We ran LDA on Cu2ZnSiSe2Te2 in Fmm2 and found that its lowest optical phonon at the zone centre (negative if imaginary) is 53.25 cm⁻¹. When MgPbBeSnTe$_{4}$ in P2/m, monoclinic is calculated with PBEsol, the lowest optical phonon at the zone centre (negative if imaginary) is -96.77 cm⁻¹. We ran PBEsol on LaYMo$_{2}$N$_{6}$ in Pm, monoclinic (+2.4% [001] uniaxial strain) (remark: doubtful) and found that its static permittivity is 25.3. We ran PBEsol on Rb$_{2}$YScSe$_{4}$ in P2/m, monoclinic (+1.2% [001] uniaxial strain) and found that its lowest optical phonon at the zone centre (negative if imaginary) is 58.95 cm⁻¹, its mean electronic relative permittivity is 6.150 and its long-wavelength refractive index (mean over directions) is 2.480.